When Tl substituting for Cd in Cu2CdSiS2Se2 (C2) (1 in 4) is calculated with PET-OMat-S+D3(BJ) (machine-learned potential), the substitution energy is 1.16 eV. When silicon substituting for germanium in BaPd₃Ge (#74) (1 in every 6 substituted) is calculated with GGA-PBEsol, the substitution energy is -0.34 eV. When zinc substituting for aluminum in trititanium aluminide (Ti₃Al) (#139) (1 in every 9 substituted) is calculated with r2SCAN+SOC, the substitution energy is 0.58 eV. We ran MACE-MPA-0 (machine-learned potential) on rhenium substituting for indium in D022 Pd₃In (1 in every 8 substituted) and found that its substitution energy is 2.37 eV. We ran r2SCAN meta-GGA on selenium substituting for tellurium (next to 3 Hg and 1 Zn) in HgZnTe₂ (#31) (1 in every 16 substituted) and found that its substitution energy is -0.22 eV. We ran PET-MAD-S 1.6+D3(BJ) (machine-learned potential) on selenium substituting for antimony (site 2 of 2) in In₃AlAs₂Sb₂ (#156) (1 in every 8 substituted) and found that its substitution energy is -0.81 eV. We ran GGA-PBEsol on Ir substituting for Nb in C15 NbCo2 (Fd-3m) (1 in 8) and found that its substitution energy is -0.28 eV. When tin substituting for phosphorus (next to 4 In) in In₃Ga₄P₄As₃ (#160) (1 in every 12 substituted) is calculated with DFT-LDA (remark: doubtful: it includes the strain energy of another functional's geometry), the substitution energy is 1.71 eV. When Al substituting for Pd (site 2 of 2) in D022 NbPd3 (I4/mmm) (1 in 27) is calculated with r2SCAN meta-GGA, the substitution energy is -0.18 eV. When H substituting for Li in ferroelectric LiNbO3 (R3c) (1 in 14) is calculated with r2SCAN meta-GGA, the substitution energy is 2.49 eV. We ran GGA-PBEsol on lead substituting for aluminum in MgAu₄Zn₂Al (#166) (1 in every 4 substituted) and found that its substitution energy is 1.70 eV. We ran r2SCAN meta-GGA on bismuth substituting for silicon in Sc₂Rh₅B₂Si (#127) (1 in every 4 substituted) and found that its substitution energy is 2.36 eV. We ran r2SCAN+rVV10 on sodium substituting for manganese (next to 4 Co and 4 Mn) in Mn₂CoAl (#216) (1 in every 16 substituted) (remark: doubtful: it includes the strain energy of another functional's geometry) and found that its substitution energy is 2.79 eV. When germanium substituting for bismuth in Ba₂Bi₂O₂Se₃ (#12) (1 in every 6 substituted) is calculated with r2SCAN meta-GGA, the substitution energy is 0.89 eV. When oxygen substituting for nitrogen in Ba₈AuN₂ (#2) (1 in every 6 substituted) is calculated with HSE06 hybrid DFT, the substitution energy is -3.80 eV. We ran GGA-PBEsol on In substituting for Pd (next to 4 Ag and 8 Pd) in Pd4Ag (C2/m) (1 in 28) (remark: doubtful: it relaxed to a cell whose proportions differ from the given one's by over 8%) and found that its substitution energy is -1.77 eV.